Simulation summary

Formula	Symmetry	System	Method	Result
NaAgTl2S2Se2	C2, no. 5	-	HSE06 hybrid DFT	computed band gap 1.01 eV
MoVRuC	P-3m1	-	DFT (PBEsol)	mean atomic volume 11.9 Å3/atom
AlB2P2Sb	P3m1	-	HSE06 hybrid DFT	length of lattice vector a 6.219 angstrom; b 3.590 angstrom; lattice parameter c 8.952 angstrom; calculated density 3.860 g cm⁻³; mean nearest-neighbour distance 2.123 angstrom; mean P NN distance 2.060 angstrom
ordered Sc0.75Al0.25N	C2/m, no. 12	-0.75% biaxial strain in the (001) plane	WC	computed E_g^dir 1.338 eV